First-principles data

Within revTPSS, monoclinic Rb2Se5 in C2/m, no. 12 (remark: doubtful: it includes the strain energy of another functional's geometry) is found to have a formation energy per atom of -0.63 eV atom⁻¹.
Within r2SCAN, the (010) surface of MgPtPd4 in Cmmm (11.6 Å film) is found to have a near-Fermi-level density of states (DOS, window half-width ≈ 0.2 eV) of 1.067 states/eV per atom.
Within HSE06, tetragonal TaPdZn2 in P4/mmm, no. 123 is found to have a near-Fermi-level density of states (DOS, window half-width ≈ 0.2 eV) of 0.286 states/eV per atom and a mean magnitude of the group velocity on the Fermi surface of 6.959 10⁵ m/s.
Within r2SCAN+rVV10, a neutral Cd vacancy defect (site 2 of 2) in tetragonal MgCd3Te4 in I-42m, no. 121 (vs. pure elements, 32 atoms/cell) (remark: doubtful: it includes the strain energy of another functional's geometry) is found to have an energy of formation of 3.07 eV.
Within PET-OMat-S (machine-learned potential), W substituting for Mo in MgMoIr2 in P4/mmm (1 in 8) is found to have a substitution energy of -0.06 eV.
The (10-10) surface of Nb6C5N in P-31m (13.8 Å film) was studied in r2SCAN, where its specific surface energy equals 3.44 J/m².
Bi substituting for Pt in Sn3PtS3Se5 in P3m1 (1 in 4) was studied in r2SCAN+rVV10, where its substitution energy equals 1.05 eV.
monoclinic Ga3AlBAs5(010) in Cm, no. 8 (7.7-Å-thick slab) was studied in r2SCAN+D3(BJ), where its specific surface energy equals 0.86 J/m².